First-principles data

r2SCAN+rVV10 predicts that rhombohedral Sb₂TeSeS in R3m, #160 has a mass density of 5.72 g/cm^3 and an atomisation energy per atom of 3.00 eV per atom. r2SCAN meta-GGA predicts that monoclinic BaCaSiO₃(CN₂) in Cc, #9 has a mass density of 3.43 g/cm^3, an E_hull (compound itself excluded from the hull) of 31 meV atom⁻¹ and an atomisation energy per atom of 6.06 eV per atom.